First-principles data

r2SCAN+rVV10 gives rhombohedral NiPSe3 (R-3, no. 148) a hole effective mass in the ab plane of 2.0 m0 and a hole effective mass along the c axis of 2.6 m0.

r2SCAN+rVV10 gives monoclinic Sr4P2O (P2_1/m, no. 11) a hole effective mass along the c axis of 0.24 m0, a hole effective mass along the b axis of 1.9 m0 and a m_h* normal to the bc plane of 17 m0.

r²SCAN gives tetragonal Bi2SF4 (P4_2/mnm, no. 136) a hole effective mass in the ab plane of 0.35 m0 and a hole effective mass along the c axis of 0.86 m0.

r2SCAN+rVV10 gives Rb2TiSb2Se6 (C2/m) a hole effective mass along the b axis of 0.13 m0, a hole effective mass along [100] of 0.23 m0 and an effective mass of holes along c* of 6.0 m0.